DFT results

r2SCAN+rVV10 run on La6AsSe3S2 (space group C2/m) finished: states at the Fermi level = 0.50 per eV per atom